Computed values

Compound, Symmetry, System, Method, Volume per atom [Å³ per atom]
Nb4C2SeSTe2, "Cm, no. 8", biaxially strained by +1.5% in the (100) plane, rVV10, 19.1
InHf2Ti, "P4/mmm, no. 123", -, GGA-PBEsol, 20.2
In3Al2As5, R3m, -, LDA, 25.4
HgZnSe2, R3m, -, MS-B86bl, 26.5
PbSi3CGe3, Amm2, -, HISS, 18.8
TaNb2MoCo2, "Fmm2, no. 42", -, GGA-PBEsol, 14.7
Ga2B3P5, Imm2, -, PET-OMAD-S (machine-learned potential), 14.5
Ti2VSi2Ge, "Cmmm, no. 65", -, PET-MAD-S 1.6 (machine-learned potential), 14.4
TiCu3S4, "P-43m, no. 215", -, LDA, 18.5
W2CuPd3, "Pmm2, no. 25", -, EAM (force field), 15.6
C3IN, "P21/m, no. 11", -, HSE06+D3, 23.2
BaSrZnSb2, Cmc21, -, PET-OMat-S (machine-learned potential), 34.8
LiMgPtBi, "F-43m, no. 216", -, PET-MAD-S 1.6 (machine-learned potential), 18.4
Sn3SeS5, "R3, no. 146", uniaxial [11-20] strain of -0.75%, r2SCAN+D3(BJ), 23.5
ZrPtGeSi, Pmn21, -, SG4, 16.3
YRhAuCd, "Pmmm, no. 47", -, r²SCAN, 19.3